Simulation summary

1. Mg2Zn3Se4Te (Imm2): HSE06 calculated minimum direct band gap 2.302 eV
2. YLuSi2O7 (C2), using the YLuGe2O7 cell parameters: PBEsol calculated minimum direct band gap 4.498 eV
3. Rb2SrSn2S4 (C2/m): PBEsol calculated minimum direct band gap 0.940 eV
4. LN-type ZnSnO3, under uniaxial strain of +3.6% in the [1-100] direction: HSE06 calculated minimum direct band gap 2.976 eV, energy difference ΔE with respect to the unstrained lattice 10.38 meV/atom, σ_uniaxial (tensile > 0) 8.252 GPa; vs experiment: unstrained ZnSnO3 (R3c): band gap = 3.4 eV
5. In2Cu2Hf2Se5S (Pm), +3% axial strain along [100] at fixed cross-section: LDA calculated minimum direct band gap 0.399 eV
6. ZnCd3STe3 (P3m1): PBE0 calculated minimum direct band gap 1.519 eV
7. AgAlGeO4 (I-4), +1.2% (001) biaxial strain: DD-PBE0 calculated minimum direct band gap 3.507 eV
8. CCl2OS (P21/c): LDA calculated minimum direct band gap 2.698 eV